Computed values

formula  case  functional  remark  result
isolated system of one neutral cobalt atom and one neutral indium atom  lowest-energy state found, with respect to the isolated atoms  scalar-relativistic CCSD(T)  not checked against measurements  interatomic potential energy U(r) at r = 1.6 Å 10.80 eV; interatomic potential energy U(r) at r = 2 Å 0.714 eV; interatomic potential energy U(r) at r = 2.2 Å -0.625 eV
isolated system of one neutral lithium atom and one neutral krypton atom  lowest-energy state found, with respect to the isolated atoms  scalar-relativistic ωB97M-V  not checked against measurements  interatomic potential energy U(r) at r = 2.4 Å 0.321 eV; interatomic potential energy U(r) at r = 2.6 Å 0.219 eV; interatomic potential energy U(r) at r = 2.8 Å 0.157 eV; interatomic potential energy U(r) at r = 3 Å 0.115 eV; interatomic potential energy U(r) at r = 3.25 Å 0.079 eV
an isolated pair of neutral Kr and I atoms  lowest electronic state found, relative to the separate atoms  scalar-relativistic PBE0  not checked against measurements  interatomic potential energy U(r) at r = 1.3 Å 81.74 eV; interatomic potential energy U(r) at r = 1.4 Å 57.29 eV; interatomic potential energy U(r) at r = 1.5 Å 40.36 eV; interatomic potential energy U(r) at r = 1.6 Å 28.70 eV; interatomic potential energy U(r) at r = 1.8 Å 14.94 eV; interatomic potential energy U(r) at r = 2 Å 7.725 eV
isolated system of one neutral copper atom and one neutral tantalum atom  lowest-energy state found, with respect to the isolated atoms  scalar-relativistic MP2  not checked against measurements; less sure, as one determinant describes the pair poorly  interatomic potential energy U(r) at r = 0.35 Å 7520.2 eV; interatomic potential energy U(r) at r = 0.7 Å 727.6 eV
isolated system of one neutral cadmium atom and one neutral tin atom  lowest-energy state found, with respect to the isolated atoms  scalar-relativistic Hartree-Fock  not checked against measurements  interatomic potential energy U(r) at r = 2.4 Å 0.660 eV; interatomic potential energy U(r) at r = 2.6 Å 0.080 eV
isolated system of one neutral aluminum atom and one neutral zinc atom  lowest-energy state found, with respect to the isolated atoms  scalar-relativistic PBE0  not checked against measurements  interatomic potential energy U(r) at r = 1.1 Å 39.09 eV; interatomic potential energy U(r) at r = 1.2 Å 26.41 eV; interatomic potential energy U(r) at r = 1.3 Å 18.27 eV; interatomic potential energy U(r) at r = 1.4 Å 12.81 eV; interatomic potential energy U(r) at r = 1.5 Å 9.035 eV; interatomic potential energy U(r) at r = 1.6 Å 6.287 eV
an isolated pair of neutral Tc and Hg atoms  lowest electronic state found, relative to the separate atoms  scalar-relativistic MP2  not checked against measurements  interatomic potential energy U(r) at r = 0.4 Å 7829.6 eV; interatomic potential energy U(r) at r = 1 Å 275.7 eV; interatomic potential energy U(r) at r = 1.1 Å 175.8 eV; interatomic potential energy U(r) at r = 1.2 Å 114.7 eV; interatomic potential energy U(r) at r = 1.3 Å 76.16 eV; interatomic potential energy U(r) at r = 1.4 Å 51.23 eV
isolated system of one neutral iron atom and one neutral arsenic atom  lowest-energy state found, with respect to the isolated atoms  scalar-relativistic MP2  not checked against measurements; less sure, as one determinant describes the pair poorly  interatomic potential energy U(r) at r = 1 Å 102.3 eV
isolated system of one neutral chromium atom and one neutral bismuth atom  lowest-energy state found, with respect to the isolated atoms  scalar-relativistic LDA  not checked against measurements; lacks spin-orbit coupling, which matters here  interatomic potential energy U(r) at r = 1.1 Å 129.2 eV; interatomic potential energy U(r) at r = 1.2 Å 85.50 eV; interatomic potential energy U(r) at r = 1.3 Å 56.23 eV; interatomic potential energy U(r) at r = 1.4 Å 36.90 eV; interatomic potential energy U(r) at r = 1.5 Å 23.50 eV; interatomic potential energy U(r) at r = 1.6 Å 14.66 eV
isolated system of one neutral oxygen atom and one neutral lanthanum atom  lowest-energy state found, with respect to the isolated atoms  scalar-relativistic MP2  not checked against measurements  interatomic potential energy U(r) at r = 0.2 Å 8129.1 eV; interatomic potential energy U(r) at r = 0.25 Å 4993.6 eV; interatomic potential energy U(r) at r = 0.4 Å 1633.0 eV; interatomic potential energy U(r) at r = 0.45 Å 1178.0 eV; interatomic potential energy U(r) at r = 0.5 Å 864.1 eV; interatomic potential energy U(r) at r = 0.6 Å 493.5 eV
isolated system of one neutral beryllium atom and one neutral bromine atom  lowest-energy state found, with respect to the isolated atoms  scalar-relativistic MP2  not checked against measurements  interatomic potential energy U(r) at r = 0.1 Å 9751.1 eV; interatomic potential energy U(r) at r = 0.125 Å 6756.7 eV; interatomic potential energy U(r) at r = 0.15 Å 4883.6 eV; interatomic potential energy U(r) at r = 0.2 Å 2788.6 eV; interatomic potential energy U(r) at r = 0.25 Å 1755.5 eV; interatomic potential energy U(r) at r = 0.3 Å 1195.0 eV
an isolated pair of neutral Ne and Cr atoms  lowest electronic state found, relative to the separate atoms  scalar-relativistic r²SCAN  not checked against measurements  interatomic potential energy U(r) at r = 0.125 Å 11701.3 eV; interatomic potential energy U(r) at r = 0.15 Å 8488.6 eV; interatomic potential energy U(r) at r = 0.2 Å 4844.0 eV; interatomic potential energy U(r) at r = 0.25 Å 3017.8 eV; interatomic potential energy U(r) at r = 0.3 Å 2024.2 eV; interatomic potential energy U(r) at r = 0.35 Å 1429.9 eV
isolated system of one neutral beryllium atom and one neutral tin atom  lowest-energy state found, with respect to the isolated atoms  scalar-relativistic ωB97M-V  not checked against measurements  interatomic potential energy U(r) at r = 0.9 Å 65.26 eV; interatomic potential energy U(r) at r = 1 Å 43.17 eV; interatomic potential energy U(r) at r = 1.1 Å 29.37 eV; interatomic potential energy U(r) at r = 1.2 Å 20.33 eV; interatomic potential energy U(r) at r = 1.3 Å 14.17 eV; interatomic potential energy U(r) at r = 1.4 Å 9.844 eV
isolated system of one neutral lithium atom and one neutral iridium atom  lowest-energy state found, with respect to the isolated atoms  scalar-relativistic LDA  not checked against measurements  interatomic potential energy U(r) at r = 0.4 Å 713.4 eV; interatomic potential energy U(r) at r = 0.45 Å 508.9 eV; interatomic potential energy U(r) at r = 0.5 Å 369.6 eV; interatomic potential energy U(r) at r = 0.6 Å 204.3 eV
isolated system of one neutral chlorine atom and one neutral selenium atom  lowest-energy state found, with respect to the isolated atoms  scalar-relativistic ωB97M-V  not checked against measurements  interatomic potential energy U(r) at r = 1.8 Å -1.141 eV; interatomic potential energy U(r) at r = 2 Å -2.606 eV
an isolated pair of neutral S and K atoms  lowest electronic state found, relative to the separate atoms  scalar-relativistic CCSD(T)  not checked against measurements  interatomic potential energy U(r) at r = 1.6 Å 7.774 eV; interatomic potential energy U(r) at r = 1.8 Å 2.875 eV; interatomic potential energy U(r) at r = 2 Å 0.114 eV; interatomic potential energy U(r) at r = 2.2 Å -1.346 eV
isolated system of one neutral bromine atom and one neutral krypton atom  lowest-energy state found, with respect to the isolated atoms  scalar-relativistic r²SCAN  not checked against measurements  interatomic potential energy U(r) at r = 0.7 Å 636.9 eV; interatomic potential energy U(r) at r = 0.8 Å 389.6 eV; interatomic potential energy U(r) at r = 0.9 Å 252.8 eV; interatomic potential energy U(r) at r = 1 Å 169.7 eV; interatomic potential energy U(r) at r = 1.1 Å 115.3 eV; interatomic potential energy U(r) at r = 1.2 Å 78.48 eV
isolated system of one neutral boron atom and one neutral rhodium atom  lowest-energy state found, with respect to the isolated atoms  scalar-relativistic CCSD(T)  not checked against measurements  interatomic potential energy U(r) at r = 0.125 Å 10304.1 eV; interatomic potential energy U(r) at r = 0.15 Å 7460.9 eV; interatomic potential energy U(r) at r = 0.2 Å 4400.5 eV; interatomic potential energy U(r) at r = 0.25 Å 2822.9 eV; interatomic potential energy U(r) at r = 0.3 Å 1861.8 eV; interatomic potential energy U(r) at r = 0.35 Å 1263.8 eV
isolated system of one neutral barium atom and one neutral tungsten atom  lowest-energy state found, with respect to the isolated atoms  scalar-relativistic LDA  not checked against measurements; lacks spin-orbit coupling, which matters here  interatomic potential energy U(r) at r = 1.2 Å 128.8 eV; interatomic potential energy U(r) at r = 1.3 Å 83.29 eV; interatomic potential energy U(r) at r = 1.4 Å 53.80 eV; interatomic potential energy U(r) at r = 1.5 Å 34.02 eV; interatomic potential energy U(r) at r = 1.6 Å 20.73 eV; interatomic potential energy U(r) at r = 1.8 Å 6.376 eV
isolated system of one neutral beryllium atom and one neutral strontium atom  lowest-energy state found, with respect to the isolated atoms  scalar-relativistic Hartree-Fock  not checked against measurements  interatomic potential energy U(r) at r = 1.4 Å 11.25 eV; interatomic potential energy U(r) at r = 1.5 Å 8.508 eV; interatomic potential energy U(r) at r = 1.6 Å 6.613 eV; interatomic potential energy U(r) at r = 1.8 Å 4.227 eV; interatomic potential energy U(r) at r = 2 Å 2.821 eV; interatomic potential energy U(r) at r = 2.2 Å 1.989 eV
an isolated pair of neutral F and Ar atoms  lowest electronic state found, relative to the separate atoms  scalar-relativistic PBE0  not checked against measurements  interatomic potential energy U(r) at r = 0.8 Å 82.08 eV; interatomic potential energy U(r) at r = 0.9 Å 48.63 eV; interatomic potential energy U(r) at r = 1 Å 29.87 eV; interatomic potential energy U(r) at r = 1.1 Å 19.12 eV; interatomic potential energy U(r) at r = 1.2 Å 12.73 eV; interatomic potential energy U(r) at r = 1.3 Å 8.668 eV
an isolated pair of neutral Be and Sb atoms  lowest electronic state found, relative to the separate atoms  scalar-relativistic r²SCAN  not checked against measurements  interatomic potential energy U(r) at r = 0.4 Å 832.6 eV; interatomic potential energy U(r) at r = 0.45 Å 619.2 eV; interatomic potential energy U(r) at r = 0.5 Å 472.1 eV; interatomic potential energy U(r) at r = 0.6 Å 280.1 eV; interatomic potential energy U(r) at r = 0.7 Å 168.5 eV; interatomic potential energy U(r) at r = 0.8 Å 104.1 eV
isolated system of one neutral arsenic atom and one neutral gold atom  lowest-energy state found, with respect to the isolated atoms  scalar-relativistic LDA  not checked against measurements  interatomic potential energy U(r) at r = 0.35 Å 8937.9 eV; interatomic potential energy U(r) at r = 0.4 Å 6138.7 eV; interatomic potential energy U(r) at r = 0.45 Å 4333.2 eV; interatomic potential energy U(r) at r = 0.5 Å 3093.0 eV; interatomic potential energy U(r) at r = 0.6 Å 1621.4 eV; interatomic potential energy U(r) at r = 0.7 Å 912.7 eV
isolated neutral Cu–Cu diatomic system  lowest-energy state found, with respect to the isolated atoms  scalar-relativistic ωB97M-V  not checked against measurements  interatomic potential energy U(r) at r = 0.6 Å 687.7 eV; interatomic potential energy U(r) at r = 0.7 Å 408.1 eV; interatomic potential energy U(r) at r = 0.8 Å 245.0 eV; interatomic potential energy U(r) at r = 0.9 Å 146.4 eV; interatomic potential energy U(r) at r = 1 Å 88.92 eV; interatomic potential energy U(r) at r = 1.1 Å 54.81 eV
isolated system of one neutral niobium atom and one neutral platinum atom  lowest-energy state found, with respect to the isolated atoms  scalar-relativistic r²SCAN  not checked against measurements  interatomic potential energy U(r) at r = 0.8 Å 671.4 eV; interatomic potential energy U(r) at r = 0.9 Å 399.6 eV; interatomic potential energy U(r) at r = 1 Å 240.9 eV
isolated system of one neutral sulfur atom and one neutral xenon atom  lowest-energy state found, with respect to the isolated atoms  scalar-relativistic Hartree-Fock  not checked against measurements  interatomic potential energy U(r) at r = 2 Å 4.010 eV; interatomic potential energy U(r) at r = 2.2 Å 2.548 eV; interatomic potential energy U(r) at r = 2.4 Å 2.088 eV; interatomic potential energy U(r) at r = 2.6 Å 1.395 eV; interatomic potential energy U(r) at r = 2.8 Å 0.816 eV; interatomic potential energy U(r) at r = 3 Å 0.472 eV
isolated system of one neutral chlorine atom and one neutral ruthenium atom  lowest-energy state found, with respect to the isolated atoms  scalar-relativistic MP2  not checked against measurements  interatomic potential energy U(r) at r = 0.8 Å 290.2 eV; interatomic potential energy U(r) at r = 0.9 Å 173.8 eV; interatomic potential energy U(r) at r = 1 Å 105.1 eV; interatomic potential energy U(r) at r = 1.1 Å 64.02 eV; interatomic potential energy U(r) at r = 1.2 Å 39.21 eV; interatomic potential energy U(r) at r = 1.3 Å 23.62 eV
an isolated pair of neutral Rh and Xe atoms  lowest electronic state found, relative to the separate atoms  scalar-relativistic MP2  not checked against measurements  interatomic potential energy U(r) at r = 2.4 Å -0.754 eV; interatomic potential energy U(r) at r = 2.6 Å -0.759 eV
isolated system of one neutral germanium atom and one neutral zirconium atom  lowest-energy state found, with respect to the isolated atoms  scalar-relativistic r²SCAN  not checked against measurements  interatomic potential energy U(r) at r = 0.3 Å 8172.9 eV; interatomic potential energy U(r) at r = 0.35 Å 5516.0 eV; interatomic potential energy U(r) at r = 0.4 Å 3819.9 eV; interatomic potential energy U(r) at r = 0.45 Å 2729.2 eV; interatomic potential energy U(r) at r = 0.5 Å 2017.5 eV; interatomic potential energy U(r) at r = 0.6 Å 1092.5 eV
isolated system of one neutral neon atom and one neutral iron atom  lowest-energy state found, with respect to the isolated atoms  scalar-relativistic CCSD(T)  not checked against measurements  interatomic potential energy U(r) at r = 0.45 Å 720.0 eV; interatomic potential energy U(r) at r = 0.5 Å 514.9 eV; interatomic potential energy U(r) at r = 0.6 Å 283.6 eV; interatomic potential energy U(r) at r = 0.7 Å 170.9 eV; interatomic potential energy U(r) at r = 0.8 Å 108.9 eV; interatomic potential energy U(r) at r = 0.9 Å 70.18 eV
isolated system of one neutral selenium atom and one neutral iridium atom  lowest-energy state found, with respect to the isolated atoms  scalar-relativistic CCSD(T)  not checked against measurements; lacks spin-orbit coupling, which matters here  interatomic potential energy U(r) at r = 1.8 Å -0.362 eV; interatomic potential energy U(r) at r = 2 Å -3.063 eV
isolated system of one neutral yttrium atom and one neutral tungsten atom  lowest-energy state found, with respect to the isolated atoms  scalar-relativistic ωB97M-V  not checked against measurements; lacks spin-orbit coupling, which matters here  interatomic potential energy U(r) at r = 1.8 Å 2.606 eV; interatomic potential energy U(r) at r = 2 Å -0.411 eV; interatomic potential energy U(r) at r = 2.2 Å -1.196 eV